[PBEsol+D3] P4N3Cl11 (R3, no. 146), Si on the N site, substituted fraction x = 1/6 (remark: doubtful: it includes the strain energy of another functional's geometry): substitution energy = 3.30 eV
[PBEsol] IrCoGa2 (P4/mmm, no. 123), (110) face, 8.3 Å slab: surface energy σ = 1.58 J m-2
[PBEsol] KSr2InBr6 (R3), Te substituting for Br (site 1 of 2), 1 in 18: calculated maximum bandgap in the neighbourhood of the Fermi energy = 2.354 eV, calculated occupied-unoccupied gap = 0.350 eV
[r2SCAN] InGa3Al2N6 (C2), Si substituting for N (site 1 of 3), 1 in 18: a-axis lattice constant = 10.31 Å, lattice parameter b = 4.619 Å, cell length c = 6.435 Å, average distance from the dopant site to its 4 nearest neighbors = 2.297 Å, ΔV_atom/V_atom = 4.199 %